DFT results

BaNiH3 (P63/mmc)
functional: DFT-r2SCAN
first-stage gravimetric H2 release capacity: 0.51 %

barium tetrahydroaluminate (R-3m)
functional: DFT-r2SCAN
first-stage gravimetric H2 release capacity: 1.52 %

Na2NbH6 (I4/mmm)
functional: DFT-r2SCAN
first-stage gravimetric H2 release capacity: 0.70 %

Mg2RhH4 (Immm)
functional: DFT-r2SCAN
first-stage gravimetric H2 release capacity: 1.30 %

Rb2Mg3H8 (R-3m)
functional: DFT-r2SCAN
first-stage gravimetric H2 release capacity: 0.80 %

NaBaAlH6 (F-43m)
functional: DFT-r2SCAN
first-stage gravimetric H2 release capacity: 0.26 %

CaYRuH6 (F-43m)
functional: DFT-r2SCAN
first-stage gravimetric H2 release capacity: 0.43 %

α-lithium aluminium hydride (P21/c)
functional: DFT-r2SCAN
first-stage gravimetric H2 release capacity: 5.31 %

KFeAlH6 (Imma)
functional: DFT-r2SCAN
first-stage gravimetric H2 release capacity: 2.76 %

SrCeH4 (P4/mmm)
functional: DFT-r2SCAN
first-stage gravimetric H2 release capacity: 0.87 %

SrAlH5 (Pbcm)
functional: DFT-r2SCAN
first-stage gravimetric H2 release capacity: 1.26 %

Zr5H8 (I4/m)
functional: DFT-r2SCAN
first-stage gravimetric H2 release capacity: 0.65 %

Na2GaH5 (I41/amd)
functional: DFT-r2SCAN
first-stage gravimetric H2 release capacity: 1.67 %

Ti4H5 (P-42m)
functional: DFT-r2SCAN
first-stage gravimetric H2 release capacity: 0.51 %